DFT results

With r2SCAN+rVV10//rev-vdW-DF2, we obtain for the (011) surface plane of hafnium monosilicide (space group Pnma, #62) (outer planes as cut: Hf2/Si2/Si2/Hf2 at depths of 0.0/0.8/1.5/2.3 Å, axes: 6.9 × 3.8 × 5.2 Å) (remark: not checked against measurements) a workfunction of 3.42 eV.
Calculations on the aqueous cleavage of the Hf-N bond of Hf(NH2)3-NHHf(NH2)3 (a cluster model of a nitrogen-rich nitride of Hf) by HCl (3 further explicit waters, etchant at 1 mol/L, its parts already together, a path on which the metal first binds the new group) with LC-ωPBE-D3(BJ)/SMD//B3LYP-D4 (remark: this method missed its lab check; no saddle was found, so a constrained structure stands in for it; includes the metal's uptake of water; the metal may hold too few waters; forms with a further bridge, which can be much lower, were left out) yield a Gibbs free energy of TS2 (Hf–N bond cleavage) relative to the separated reactants at 25 °C of -413.9 kJ mol⁻¹.